Simulation summary

* elementary step SiH2SiH2* → 2SiH2* on the Mo(111) surface: r2SCAN+rVV10//rev-vdW-DF2 (remark: not checked against measurements) reaction energy (each species adsorbed separately) -1.62 eV
* Ru(0001), with a quarter layer of O in hcp hollows (2×2), reaction MoO2Cl2 → MoOCl2* + O*, 1.01 nm² cell: r2SCAN+rVV10 (remark: not checked against measurements) reaction energy (from the separated reactants to the adsorbed products) -1.99 eV